First-principles data

* CaLaIr [P3m1]: PET-MAD-S 1.6 (machine-learned potential) E_f -0.4 eV/atom
* ScZrTi2Sb2 [I4mm]: PBEsol E_f -0.7 eV/atom
* InGaZnO4 [R3m], +1% biaxial strain in the (10-10) plane, other dimensions held: r2SCAN mean NN distance 1.999 Å, shortest In–neighbor distance in the first coordination shell 2.199 Å, longest center-to-vertex distance in the In coordination polyhedron 2.212 Å
* K4Se3S [P3m1]: r2SCAN hole conductivity effective mass (directional harmonic mean) 1.010 m₀
* RhAlCu4 [P4/mmm]: HSE06 density of electronic states g(E) within roughly 0.2 eV on either side of the Fermi level 0.303 states/eV per atom
* Hf2VS3Te3 [P3m1]: PBEsol+DMFT largest persistent d-electron local moment in the paramagnet 1.685 Bohr magnetons, largest equal-time local magnetic moment of any d shell 2.332 Bohr magnetons, quasiparticle mass enhancement 1/Z 2.833
* V2TiSiC4 [P3m1], +0.75% [0001] uniaxial strain: HSE06 average volume per atom 11 Å3/atom
* YVS4 [P-1], at 2 GPa: r²SCAN+D3(BJ) lowest ω_opt(Γ) (< 0 if imaginary) 85.46 cm^-1
* Ta3HfC4 [Pmmm]: HSE06 Debye temperature from elastic wave velocities 600.5 K
* RuPtO4 [Cmmm]: HSE12s+SOC (remark: doubtful) computed smallest direct gap 1.719 eV
* SrNbO2 [R-3m]: PBEsol incompressibility 171 GPa
* Lu2AsTe [R-3m]: HSE06 (remark: without LO-TO splitting) highest Γ-point phonon frequency 203 cm^-1
* SbAsP6 [R3]: HSE06 (remark: doubtful: it includes the strain energy of another functional's geometry) energy relative to the composition-weighted average of AsP3 and SbP3 in their R3 forms 6.425 meV atom⁻¹
* Ba3Sc2Cu2O5Se2 [I4/mmm], in the unit cell of Ba3Sc2Cu2O5S2: HSE06 mean NN distance 2.320 Å, mean Se-site bond distance (CN = 4) 2.505 Å
* Ta3NbGa4 [Cm]: PET-MAD-S 1.6 (machine-learned potential) average volume per atom 16 Å3/atom
* Zr3Ag2PdAl3 [P-62m]: r2SCAN phonon-limited in-plane resistivity ρ_ab at 300 K 93.89 μΩ·cm, ρ_c (phonon-limited, 300 K) 27.09 μΩ·cm, electron-phonon interaction constant lambda 0.247, electron mean free path (EMFP) at 300 K 5.739 nm
* WMo3Se4Te4 [P3m1], [1-100]–[11-20] shear strain: +2.25%: r²SCAN+D3(BJ) lowest ω_opt(Γ) (< 0 if imaginary) 15.98 cm^-1
* CoFe3Cu [P2/m]: EAM (force field) Hill shear modulus 35.28 GPa, polycrystalline Young's modulus (Hill) 97.18 GPa, maximum zone-centre phonon frequency ω_max of the modelled cell 284.9 cm^-1, VRH Poisson's ratio 0.377, polycrystalline longitudinal elastic wave velocity v_l 4.657 km/s, transverse sound velocity v_t of the polycrystalline aggregate 2.068 km/s
* MgTaAu2 [P4/mmm], in the unit cell of MgTaIr2: LDA density of electronic states g(E) within roughly 0.2 eV on either side of the Fermi level 0.544 states/eV per atom, Fermi-surface average of v_F 6.678 10⁵ m/s
* MgPd3Ag2 [P-3m1]: LDA (VWN) density of electronic states g(E) within roughly 0.2 eV on either side of the Fermi level 0.210 states/eV per atom
* In4GaPAs4 [Imm2], -1.6% [010] uniaxial strain: BEEF-vdW average volume per atom 28 Å3/atom
* Co4Ni4As3P [I4mm]: r2SCAN E_f -0.2 eV/atom
* CdBr3 [C2]: WC computed VBM–CBM gap 2.1 eV
* Au2AgAl [Immm]: HSE06 lowest ω_opt(Γ) (< 0 if imaginary) 76.53 cm^-1
* GaAl4N2P3 [I-4m2], +1.6% isotropic strain within the (001) plane: HSE06 computed VBM–CBM gap 0.8 eV
* Ta2CB [P-6m2]: HSE06 incompressibility 238 GPa
* NiRhAl2 [P3m1]: HSE12+SOC computed VBM–CBM gap 0.0 eV
* HfVSe2Te2 [P2/m]: rVV10 (remark: without LO-TO splitting) highest Γ-point phonon frequency 226 cm^-1
* Ta2Ti2CN [P-3m1]: r2SCAN (ρλ)_c 14.39 10⁻¹⁶ Ω m²
* PbBe3TeSSe2 [Cm]: MACE-MPA-0 (machine-learned potential) E_f -0.4 eV/atom
* Y3PBi2 [P-3m1]: HSE06 incompressibility 68 GPa
* Si3C [P3m1], at p = 3 GPa: GFN1-xTB (tight binding) density of electronic states g(E) within roughly 0.4 eV on either side of the Fermi level 0.249 states/eV per atom